Calculated properties

crystal  symmetry  case  method  fraction of bulk bonds broken in the ideal cut (bond cutoff 3 Å) [%]  fraction of undercoordinated atoms in the ideal bulk-cut structure [%]
Cu2Al3  P-3m1  freestanding [0001]-oriented nanowire, 0.43 nm in diameter,, 5 atoms per unit cell, composition Al3Cu2  DFT (r2SCAN)  57  100